Formula	Symmetry	Case	experimental value	Method	Result
HfTiNbSi6	Cm	neutral Si vacancy (next to 4 Hf, 4 Si and 1 Ti), 36-atom cell	-	HSE03	density of states within about 0.4 eV of the Fermi level 0.478 states/eV per atom
Au5Ag2In6Sb2 (gold silver indium antimonide)	P1	neutral missing gold atom (v_Au) (site 4 of 5), supercell of 30 atoms	-	DFT-HSE06	density of states within about 0.4 eV of the Fermi level 0.281 states/eV per atom
LaYRu2Pb2Si2	P-1	-	-	DFT-PBEsol	density of states within about 0.4 eV of the Fermi level 0.427 states/eV per atom; energy of mixing from LaRuPbSi and YRuPbSi in the P21/m structure 6.308 meV/atom
W3VS7Te	P3m1	gallium dopant on a tungsten site (Ga_W) (site 1 of 3), 1 of 12 replaced	-	rVV10	density of states within about 0.4 eV of the Fermi level 0.300 states/eV per atom; spin polarisation near the Fermi level -12.49 %; net spin moment of the cell 3.294 μB; largest spin moment on one atom 0.684 μB
Ta2Ru5Al3	P-1	Hg substituting for Al (site 1 of 2), 1 in 9	-	DFT-PBEsol	density of states within about 0.4 eV of the Fermi level 0.427 states/eV per atom
Fe13Ge3 (iron germanide)	Pm-3m	palladium dopant on an iron site (Pd_Fe) (site 4 of 4), 7.69% Pd doping	-	BLYP	density of states within about 0.4 eV of the Fermi level 0.791 states/eV per atom; spin polarisation near the Fermi level -29.30 %; net spin moment of the cell 27.22 μB; largest spin moment on one atom 2.639 μB
Mg7Sb (magnesium antimonide)	Fm-3m	-	-	MS2	density of states within about 0.4 eV of the Fermi level 0.383 states/eV per atom
Zr4GaC2P	P-6m2	zinc dopant on a gallium site (Zn_Ga), 1 of 4 replaced	-	BEEF-vdW	density of states within about 0.4 eV of the Fermi level 0.476 states/eV per atom
Fe5Sn3 intermetallic	Cmmm	-	Fe5Sn3 (B8_2, P63/mmc): ordered moment = 2.1 μB (for Fe, 77 K)	BEEF-vdW	density of states within about 0.4 eV of the Fermi level 0.992 states/eV per atom; spin polarisation near the Fermi level -48.91 %; largest spin moment on one atom 2.680 μB
Ag2IrF6 (silver iridium fluoride)	P-31m	lead dopant on a silver site (Pb_Ag), 1 of 6 replaced	-	DFT-PBEsol	density of states within about 0.4 eV of the Fermi level 0.651 states/eV per atom; spin polarisation near the Fermi level -33.36 %; net spin moment of the cell 1.998 μB; largest spin moment on one atom 0.362 μB
ZrSnSe4 (zirconium tin selenide)	Pmn21	-	-	vdW-DF-cx	density of states within about 0.4 eV of the Fermi level 0.310 states/eV per atom
Ir6SnGe2B6	Fmmm	-	-	DFT-r2SCAN	density of states within about 0.4 eV of the Fermi level 0.340 states/eV per atom; energy of mixing from Ir2GeB2 and Ir2SnB2 in the I4/mmm structure 10.24 meV/atom
Sr5Pb3F (strontium lead fluoride)	Fmmm	neutral fluorine self-interstitial (F_i), supercell of 36 atoms	-	r2SCAN+SOC	density of states within about 0.4 eV of the Fermi level 0.500 states/eV per atom
silicon carbide	Imm2	neutral missing carbon atom (v_C) (site 2 of 3), supercell of 30 atoms	-	DFT-r2SCAN	density of states within about 0.4 eV of the Fermi level 0.119 states/eV per atom
Ca2MgPt4Al3 intermetallic	P-4m2	-	-	DFT (LDA)	density of states within about 0.4 eV of the Fermi level 0.435 states/eV per atom
ScTi3 intermetallic	Pmmn	-	-	SCAN+rVV10	density of states within about 0.4 eV of the Fermi level 1.151 states/eV per atom